First-principles data

| Compound | Space group | Case | Method | Remark | Result |
|---|---|---|---|---|---|
| VSnTe4 | P2/m | neutral Sn vacancy, 24-atom cell, from the pure elements | MACE-MPA-0 (machine-learned potential) | doubtful: it includes the strain energy of another functional's geometry | defect formation energy 0.89 eV |
| TaIn | Pm-3m | - | revPBE | doubtful: it includes the strain energy of another functional's geometry | enthalpy of mixing ΔH_mix with respect to pure Im-3m tantalum and Im-3m indium 589.4 meV/atom |
| CdZnSeTe | R3m | silver-for-zinc substitution, 1 in 7 | PET-OMat-S+D3(BJ) (machine-learned potential) | - | substitution energy E_sub 0.84 eV |
| In4AlP3As2(11-20) | R3m | 6.3 Å film | hybrid DFT (HSE06) | - | electron affinity 4.38 eV |
| PdNiSi2(001) | P2_1/m | 17.5 Å film | rev-vdW-DF2 | doubtful: it includes the strain energy of another functional's geometry | surface formation energy 1.93 J m-2 |
| ordered TaAs0.5P0.5(100) | Imm2 | 6.7 Å film | DFT-PBEsol | - | near-Fermi-level density of states (DOS, window half-width ≈ 0.2 eV) 0.466 states/eV per atom |
| In5GaAs2PSb3 | Pm | - | DFT-PBEsol | - | As–neighbour distance averaged over the 4 closest atoms 2.635 Å; P–neighbour distance averaged over the 4 closest atoms 2.588 Å |
| stibnite Sb2S3 | Pnma | sheet, 3 layers | DFT (LDA) | - | electron affinity 4.42 eV |